Ca2GeO4 (No. 55) was studied in DFT (PBEsol) (remark: without LO-TO splitting), where its highest phonon wavenumber at q = 0 (without LO–TO splitting) equals 661 cm⁻¹.
Within MACE-MPA-0 (machine-learned potential), Rb4HClBr2 (P2/m) (remark: without LO-TO splitting) is found to have a highest phonon wavenumber at q = 0 (without LO–TO splitting) of 492 cm⁻¹.
Within DFT (PBEsol), ZnCd5S5Te (No. 8) (remark: without LO-TO splitting) is found to have a highest phonon wavenumber at q = 0 (without LO–TO splitting) of 330 cm⁻¹.
AuCoSr2N (No. 123) was studied in PET-OMat-S (machine-learned potential) (remark: without LO-TO splitting), where its highest phonon wavenumber at q = 0 (without LO–TO splitting) equals 737 cm⁻¹.
Within DFT (PBEsol), TaLi3O4 (No. 121) (remark: without LO-TO splitting) is found to have a highest phonon wavenumber at q = 0 (without LO–TO splitting) of 826 cm⁻¹.
Sc3SnO (Pm-3m) was studied in DFT-LDA (remark: without LO-TO splitting), where its highest phonon wavenumber at q = 0 (without LO–TO splitting) equals 483 cm⁻¹.
Sr2ZnTe2F2 (P-4m2) was studied in SevenNet-0+D3(BJ) (machine-learned potential) (remark: without LO-TO splitting), where its highest phonon wavenumber at q = 0 (without LO–TO splitting) equals 259 cm⁻¹.
Within r2SCAN meta-GGA, LaYO3 (P-3m1) (remark: without LO-TO splitting) is found to have a highest phonon wavenumber at q = 0 (without LO–TO splitting) of 550 cm⁻¹.
Within DFT (PBEsol), Pd2AuLa (No. 160) (constrained to the LaAuCu2 lattice) (remark: without LO-TO splitting) is found to have a highest phonon wavenumber at q = 0 (without LO–TO splitting) of 248 cm⁻¹.
ScZnAsO (R-3m) was studied in MACE-MPA-0 (machine-learned potential) (remark: without LO-TO splitting), where its highest phonon wavenumber at q = 0 (without LO–TO splitting) equals 462 cm⁻¹.
Within BEEF-vdW, BaCaAsF (P4/nmm) (remark: without LO-TO splitting) is found to have a highest phonon wavenumber at q = 0 (without LO–TO splitting) of 246 cm⁻¹.
Mg4TeSe3 (No. 221) ((111) plane strained biaxially by -2%) was studied in DFT (PBEsol) (remark: without LO-TO splitting), where its highest phonon wavenumber at q = 0 (without LO–TO splitting) equals 292 cm⁻¹.